DFT results

With HSE12s, we obtain for Hᵢ⁰ in CaNi₈ (No. 139) (27-atom host supercell) a total spin moment per cell of 20.48 μB and a largest single-site spin moment (m_max) of 0.988 μB.
Calculations on a two-dimensional (2D) nanosheet of Br₆Mn₂Pb (No. 12) (2-layer-thick film) with HSE06+D3(BJ) yield an E_vac − E_VBM of 7.29 eV.
With HSE06, we obtain for Ba2HfZr2O8 (C2/m) a calculated Eg of 5.57 eV.
Calculations on a (10-10)-oriented surface of Ta₄W₅ (No. 164) (d_slab = 15.7 Å) with r2SCAN+SOC (remark: doubtful: it includes the strain energy of another functional's geometry) yield a surface energy σ of 3.56 J/m².